DFT results

Cd3MgS3Te [Cm, no. 8], neutral missing Cd atom (site 4 of 6), cell size N_atoms = 32; DFT-r2SCAN; average outward breathing displacement of the defect's nearest neighbours -0.311 Å; max. displacement of host atoms 1.158 Å
Zn7Ga3 [P-1], neutral Ga-on-Zn antisite (site 3 of 4), 30-atom cell; DFT-r2SCAN; average outward breathing displacement of the defect's nearest neighbours 0.057 Å; max. displacement of host atoms 0.167 Å
Ba2CuTeO6 [C2/m], neutral Te vacancy (site 1 of 2), 40-atom cell; DFT-r2SCAN; average outward breathing displacement of the defect's nearest neighbours 0.309 Å; max. displacement of host atoms 0.537 Å
Ce2NiGa10 [I4/mmm], neutral Ga vacancy (site 1 of 4), 26-atom cell; DFT-PBEsol; average outward breathing displacement of the defect's nearest neighbours -0.367 Å; max. displacement of host atoms 0.374 Å
HfRaO3 [Pm-3m, no. 221], neutral missing Ra atom, cell size N_atoms = 35; DFT-r2SCAN; average outward breathing displacement of the defect's nearest neighbours 0.072 Å; max. displacement of host atoms 0.077 Å
Ge3Si2C3 [Fmm2], neutral Si vacancy, 64-atom cell; DFT-HSE06; average outward breathing displacement of the defect's nearest neighbours 0.034 Å; max. displacement of host atoms 1.934 Å
Lu2Si2O7 [P4_12_12, no. 92], neutral missing O atom (site 4 of 4), cell size N_atoms = 44; DFT-HSE06; average outward breathing displacement of the defect's nearest neighbours -0.230 Å; max. displacement of host atoms 0.242 Å
Rb2LiRhH6 [P-3m1], neutral Li vacancy, 60-atom cell; DFT-r2SCAN; average outward breathing displacement of the defect's nearest neighbours 0.168 Å; max. displacement of host atoms 0.169 Å